GGA-PBEsol gives BaVNiP2 (I-4m2, tetragonal) ((110) plane strained biaxially by +1.6%) (remark: without LO-TO splitting) a highest optical phonon frequency at Γ of 413 cm^-1.
r2SCAN+D3(BJ) gives NbReS3Se (P3m1, trigonal) a DOS within ~0.2 eV of EF of 0.687 states/eV per atom.